Computed values

[PBE+D3(BJ)] ordered WS1.75Te0.25 (No. 156), neutral W vacancy (V_W) (site 3 of 4), vs. pure elements, 36 atoms/cell: E_f = 6.30 eV